Calculated properties

GGA-PBE run on Li6GeMoO8 [P2], neutral lithium vacancy (VLi) (site 5 of 6), calculated in a cell of 32 atoms (remark: doubtful) finished: total magnetic moment per cell = 0.352 μB, max. atomic spin moment ms = 0.066 μB
GGA-PBE run on ordered Sn0.5Ge0.25Si0.25O2 [Cmmm], neutral tin vacancy (VSn), calculated in a cell of 24 atoms (remark: doubtful: the moment doesn't fit the electron count, so bands are partly filled on this k-mesh) finished: total magnetic moment per cell = 1.052 μB, max. atomic spin moment ms = 0.271 μB
vdW-DF-C09 run on ordered LiTa0.5Nb0.5O3 [R3], neutral lithium vacancy (VLi) (site 2 of 2), calculated in a cell of 40 atoms finished: total magnetic moment per cell = 1 μB, max. atomic spin moment ms = 0.131 μB
r²SCAN run on ScInSi2O7 [C2], cadmium-on-indium substitution (CdIn), 1 of 4 replaced finished: total magnetic moment per cell = 1 μB, max. atomic spin moment ms = 0.141 μB